1. reaction Si3H8* → SiH3SiH2SiH2* + H* on Si-terminated IrSi(011) (axes b < a < c) precovered with 5.1 F per nm², 1.57 nm² cell: RPBE//rev-vdW-DF2 (remark: not checked against measurements; an adsorbed state may be short-lived; it may split as it lands) ΔE of reaction with adsorbates at infinite separation -1.39 eV
2. unfunctionalized RuO2(110), ordered monolayer of the amine C6H7N (R-NH2 → RNH2*, R = phenyl), 2.55 molecules per nm², 1 per cell: optB88-vdW on rev-vdW-DF2 geometries (remark: not checked against measurements; r2SCAN+rVV10's magnetism here may be an artefact; noisy by about 0.05 eV) bare-substrate work function 5.75 eV
3. decomposition of surface-bound O3 to surface-bound O2 and O on Ru(10-15) already carrying 8.9 O adatoms per nm², 1.35 nm² cell: optB88-vdW//rev-vdW-DF2 (remark: the same calculation in rev-vdW-DF2 missed its lab check on clean surfaces' barriers; the layer rearranges into a higher form than its reference, and a lower one may exist; the search may have missed a lower arrangement of the layer; the barrier may be far too high, as the top wasn't joined to the reactant; no saddle, as the path falls straight to the products) peak energy of the proposed pathway relative to the adsorbed products at infinite separation 2.62 eV
4. Mn at the grain boundary of a Σ7 (321)[-111] symmetric tilt bicrystal of bcc Mo, substituting for Mo, 2.69 solute atoms per nm²: GGA-PBEsol (remark: the solute changed the boundary's structure; the functionals differ on the solute's moment) magnetic moment of the Mn impurity 0.83 μB